We ran PET-OMAD-S+D3(BJ) (machine-learned potential) on the lithium thallium gallium sulfide Li2TlGaS4 (I-4) (remark: without LO-TO splitting) and found that its ω_max(Γ) is 447 cm-1.
We ran HSE06 on intermetallic Ni7Cu (Fm-3m) (remark: without LO-TO splitting) and found that its ω_max(Γ) is 290 cm-1.
We ran PBEsol on the magnesium palladium telluride MgPdTe (F-43m) (remark: without LO-TO splitting) and found that its ω_max(Γ) is 202 cm-1.
When stannite copper zinc germanium selenide (-2% isotropic strain within the (001) plane) is calculated with MACE-MPA-0 (machine-learned potential) (remark: without LO-TO splitting), the ω_max(Γ) is 248 cm-1.